Computed values

RbKCs$_{2}$TeSe$_{5}$ (#8)
functional: PET-OMAD-S (machine-learned potential)
volume: 34 Å³/atom

(100) Bi$_{2}$In$_{3}$Ba$_{2}$ surface (#12), 17.3 Å film
functional: r²SCAN
remark: doubtful: it includes the strain energy of another functional's geometry
surface energy: 0.4 J/m2

ZrHf$_{4}$Se$_{8}$Te$_{2}$ (#8), ultrathin sheet, 1 layer
functional: rVV10
work function: 5.1 eV

Sn$_{3}$Ag$_{5}$Pd$_{4}$ (#156)
functional: r²SCAN+rVV10
density of states within about 0.4 eV of the Fermi level: 0.347 states/eV per atom

Mg$_{2}$SrI$_{6}$, ultrathin sheet
functional: HSE12s
electron affinity: 2.7 eV

Al$_{2}$Cu$_{4}$TiSc (#141)
functional: LDA
remark: doubtful: it includes the strain energy of another functional's geometry
formation energy: -0.4 eV/atom

Al$_{2}$Nb$_{3}$C (#213), point defect Co$_{Nb}$, 1 in 12
functional: r²SCAN+rVV10
substitution energy: 2.1 eV

PtZrSSe$_{3}$ (#8), ultrathin sheet, 2 layers
functional: r²SCAN+rVV10
remark: doubtful
ionization energy: 5.4 eV